Simulation summary

monoclinic HfO2 (space group P2_1/c, monoclinic), tungsten at the hafnium position (W_Hf), overall spin moment 0 μB when the defect charge is +2, 1 μB when it is +1 by HSE06 -> (+2/+1) CTL above the VBM 2.80 eV, (+2/+1) CTL below the CBM 2.92 eV
β-Ga2O3, manganese at the gallium position (Mn_Ga), 4i site, CN = 6 (O), mean d = 2.00 Å by r2SCAN with HSE06 band edges (remark: less sure for a partly filled d or f shell; the host's gap may be too narrow; this method missed its lab check) -> (+1/0) CTL above the VBM 2.69 eV, (+1/0) CTL below the CBM 1.50 eV, (0/-1) CTL above the VBM 3.69 eV, (0/-1) CTL below the CBM 0.51 eV
vacancy of B beside an adatom of H in free-standing monolayer h-BN by dielectric-dependent range-separated hybrid r2SCAN (remark: an unsure charge correction; such values missed their lab check) -> (-1/-2) CTL above the VBM 6.92 eV, (-1/-2) charge transition level relative to the vacuum level -0.93 eV
HfO4Zr (space group P2_1, monoclinic), gold at the zirconium position (Au_Zr), chemically ordered alloy by r2SCAN with HSE06 band edges (remark: spin-orbit coupling matters here, and is left out; less sure for a partly filled d or f shell; the host's gap may be too narrow) -> (+1/0) CTL above the VBM 1.36 eV, (+1/0) CTL below the CBM 4.35 eV, (0/-1) CTL above the VBM 1.60 eV, (0/-1) CTL below the CBM 4.10 eV, (-1/-2) CTL above the VBM 2.95 eV, (-1/-2) CTL below the CBM 2.75 eV
α-Al2O3 (space group R-3c), interstitial Mn by G₀W₀@r2SCAN + r2SCAN relaxation energies (remark: a lower state may be missing; less sure for a partly filled d or f shell; the host's gap may be too narrow; a doubtful quasiparticle; not converged with the cell's size; not checked against measurements) -> (+2/+1) CTL above the VBM 5.66 eV
quartz (O2Si) (space group P3_221, trigonal), boron at the silicon position (B_Si), spin-polarized, total moment 2 μB at charge state +1 and 1 μB at charge state 0, not the lowest-energy structure but a metastable one at charge state 0 by r2SCAN (remark: the same atoms are lower as another defect; one charge would lose its carrier to a band; this method missed its lab check) -> (+1/0) CTL above the VBM -0.12 eV, (+1/0) CTL below the CBM 6.73 eV
a-SiOₓ, x = 1.5, with a single Ga interstitial, mean of per-cell minimum-energy sites by r2SCAN+rVV10 on r2SCAN geometries (remark: not checked against measurements; the glass is a bond-switching model; charge or spin leaves the guest in some cells; a charge between them is left out, as it didn't stay on the guest; inside a band) -> (+3/+1) CTL above the VBM -0.97 eV
zinc-blende AlAs (space group F-43m), Pd on Al's site by r2SCAN with HSE06 band edges (remark: less sure for a partly filled d or f shell; a charge may not be stable) -> (-1/-2) CTL above the VBM 1.82 eV, (-1/-2) CTL below the CBM 0.27 eV
hexagonal CdS, boron at the cadmium position (B_Cd) by DD-RSH-CAM + a hydrogenic model with r2SCAN's band mass (remark: this method missed its lab check) -> (+1/0) CTL above the VBM 2.78 eV, (+1/0) CTL below the CBM 0.03 eV
cross-layer V_S–V_S divacancy in free-standing monolayer 1T-HfS2 by r2SCAN+rVV10 (remark: a shallow level, mostly set by the cell's size; depends on the cell's size; such values missed their lab check) -> (+2/+1) CTL above the VBM 1.06 eV, (+2/+1) CTL below the CBM 0.57 eV, (+2/+1) charge transition level relative to the vacuum level -5.65 eV, (+1/0) CTL above the VBM 1.40 eV, (+1/0) CTL below the CBM 0.23 eV, (+1/0) charge transition level relative to the vacuum level -5.31 eV
N2OSi2 (space group Cmc2_1, orthorhombic), copper at the silicon position (Cu_Si), lowest-energy configuration for each charge state by r2SCAN (remark: not checked against measurements) -> (-2/-3) CTL above the VBM 4.82 eV, linear pressure coefficient of ε(-2/-3) − E_VBM 27 meV/GPa, ∂(E_CBM − ε(-2/-3))/∂P 39 meV/GPa
an extra Zn atom in silicon-rich hydrogenated amorphous silicon nitride (SiN:H) with 13% H, mean over cells' lowest sites by r2SCAN+rVV10 on r2SCAN geometries (remark: not checked against measurements; the glass is a bond-switching model) -> (+2/0) CTL above the VBM 0.37 eV
MgO, lithium at the magnesium position (Li_Mg), lowest-energy configuration for each charge state by DD-r2SCAN (remark: not checked against measurements) -> (+1/0) CTL above the VBM 1.00 eV, linear pressure coefficient of ε(+1/0) − E_VBM -12 meV/GPa, ∂(E_CBM − ε(+1/0))/∂P 76 meV/GPa
ferroelectric LiNbO3, chromium at the niobium position (Cr_Nb) by DD-RSH-CAM (remark: less sure for a partly filled d or f shell; a charge may not be stable; this method missed its lab check) -> (+1/0) CTL above the VBM 1.67 eV, (+1/0) CTL below the CBM 4.62 eV, (0/-1) CTL above the VBM 1.86 eV, (0/-1) CTL below the CBM 4.43 eV, (-1/-2) CTL above the VBM 2.17 eV, (-1/-2) CTL below the CBM 4.12 eV
P_Se in free-standing monolayer 1T-ZrSe2 by r2SCAN+rVV10 (remark: a shallow level, mostly set by the cell's size; depends on the cell's size; one charge is never the lowest in HSE06 (negative U); such values missed their lab check) -> (0/-1) CTL above the VBM 0.17 eV, (0/-1) CTL below the CBM 0.67 eV, (0/-1) charge transition level relative to the vacuum level -5.82 eV
H adatom on a freestanding SnO monolayer by rev-vdW-DF2 (remark: one charge is never the lowest in HSE06 (negative U); such values missed their lab check) -> (+1/0) CTL above the VBM 1.81 eV, (+1/0) CTL below the CBM 1.23 eV, (+1/0) charge transition level relative to the vacuum level -3.77 eV, (0/-1) CTL above the VBM 1.52 eV, (0/-1) CTL below the CBM 1.53 eV, (0/-1) charge transition level relative to the vacuum level -4.07 eV
rhombohedral MoS2, boron at the molybdenum position (B_Mo) by HSE06 (remark: not checked against measurements) -> (0/-1) CTL above the VBM 0.23 eV, (0/-1) CTL below the CBM 1.11 eV, (-1/-2) CTL above the VBM 0.86 eV, (-1/-2) CTL below the CBM 0.47 eV
Bi adatom on a freestanding 1T-phase HfSe2 monolayer by dielectric-dependent range-separated hybrid r2SCAN (remark: depends on the cell's size; such values missed their lab check) -> (0/-1) CTL above the VBM 1.89 eV, (0/-1) CTL below the CBM 0.17 eV, (0/-1) charge transition level relative to the vacuum level -4.61 eV
AlN, yttrium at the aluminum position neighboring oxygen at the nitrogen position (Y_Al–O_N), lowest-energy configuration for each charge state by r2SCAN (remark: not checked against measurements) -> (+1/-1) CTL above the VBM 4.48 eV, linear pressure coefficient of ε(+1/-1) − E_VBM 21 meV/GPa, ∂(E_CBM − ε(+1/-1))/∂P 21 meV/GPa
4H-CSi, rhodium at the silicon position (Rh_Si), hexagonal Si site, spin moment 0 μB in charge state +1 and 1 μB in charge state 0 by HSE06 -> (+1/0) CTL above the VBM 1.57 eV, (+1/0) CTL below the CBM 1.57 eV
α-quartz GeO2 (space group P3_121, trigonal), boron at the oxygen position (B_O) by r2SCAN with HSE06 band edges (remark: an unsure finite-size correction; the host's gap may be too narrow; the carriers probably lie mostly on the host's atoms) -> (+3/+1) CTL above the VBM 2.56 eV, (+3/+1) CTL below the CBM 2.93 eV
diamond (C), single vacancy (V_C), spin-polarized, total moment 0 μB at charge state 0 and 1 μB at charge state -1, not the lowest-energy structure but a metastable one at charge state -1 by r2SCAN (remark: the spin is unsure; may be a broken-symmetry spin state; this method missed its lab check) -> (0/-1) CTL above the VBM 2.10 eV, (0/-1) CTL below the CBM 2.26 eV
tetragonal BaO3Ti (space group P4mm, tetragonal), interstitial molybdenum (Mo_i) by DD-RSH-CAM (remark: the perfect host is probably unstable at 0 K; a lower state may be missing; less sure for a partly filled d or f shell; this method missed its lab check) -> (+2/0) CTL above the VBM 3.51 eV, (+2/0) CTL below the CBM 0.84 eV
zircon-type HfO4Si, phosphorus at the silicon position (P_Si), overall spin moment 1 μB when the defect charge is 0, 0 μB when it is -1 by DD-r2SCAN (remark: one charge is never the lowest (negative U); it has rearranged away from the named sites) -> (0/-1) CTL above the VBM 5.68 eV, (0/-1) CTL below the CBM 2.91 eV
O2Zr (space group Pca2_1, orthorhombic), arsenic at the zirconium position (As_Zr) by HSE06 (remark: the host's gap may be too narrow; this method missed its lab check) -> (+1/-1) CTL above the VBM 2.54 eV, (+1/-1) CTL below the CBM 2.99 eV
vacancy of S beside a vacancy of S in the same plane in free-standing monolayer MoSSe (Janus 2H) by dielectric-dependent range-separated hybrid r2SCAN (remark: such values missed their lab check) -> (-1/-2) CTL above the VBM 2.73 eV, (-1/-2) CTL below the CBM -0.14 eV, (-1/-2) charge transition level relative to the vacuum level -3.60 eV
GaN, lithium at the gallium position neighboring boron at the gallium position (Li_Ga–B_Ga), lowest-energy configuration for each charge state by HSE06 (remark: not checked against measurements) -> (-1/-2) CTL above the VBM 1.42 eV, linear pressure coefficient of ε(-1/-2) − E_VBM -7 meV/GPa, ∂(E_CBM − ε(-1/-2))/∂P 45 meV/GPa
alpha-N4Si3 (space group P31c, trigonal), interstitial aluminum (Al_i) by HSE06 (remark: a lower state may be missing; the host's gap may be too narrow; this method missed its lab check) -> (+3/+2) CTL above the VBM 1.88 eV, (+3/+2) CTL below the CBM 4.26 eV
alpha-BeO, interstitial zinc (Zn_i) by r2SCAN with HSE06 band edges (remark: a lower state may be missing; an unsure finite-size correction; the host's gap may be too narrow) -> (-2/-3) CTL above the VBM 8.83 eV, (-2/-3) CTL below the CBM 0.73 eV, (-3/-4) CTL above the VBM 9.11 eV, (-3/-4) CTL below the CBM 0.45 eV
alpha-Bi2Te3, interstitial copper (Cu_i) by DD-RSH-CAM + a hydrogenic model with r2SCAN's band mass (remark: a lower state may be missing; spin-orbit coupling matters here, and is left out; less sure for a partly filled d or f shell; this method missed its lab check) -> (+1/0) CTL above the VBM 0.70 eV, (+1/0) CTL below the CBM 0.00 eV
GaInO4Zn (space group P2/m, monoclinic), vacancy on the oxygen sublattice neighboring silicon at the gallium position (V_O–Si_Ga), ordered cation arrangement, at the O site with 1 Ga and 3 In nearest neighbours, mean distance 2.15 Å, net magnetization 1 μB in charge state +2 and 0 μB in charge state +1, metastable structure in charge state +1 by r2SCAN (remark: one charge is never the lowest (negative U); the pair isn't bound at some charges; this method missed its lab check) -> (+2/+1) CTL above the VBM 1.69 eV, (+2/+1) CTL below the CBM 0.10 eV
diamond cubic Si (space group Fd-3m), Au on Si's site next to interstitial F, net spin 1 μB at charge +1 and 2 μB at charge 0 by DD-r2SCAN (remark: it has rearranged away from the named sites; the spin is unsure) -> (+1/0) CTL above the VBM 0.34 eV, (+1/0) CTL below the CBM 0.80 eV